MnAg₃Se₄ (I-42m), treated as non-magnetic by DFT-LDA (remark: doubtful: it includes the strain energy of another functional's geometry) → total energy relative to the ferromagnetically initialized calculation 273.7 meV per Mn atom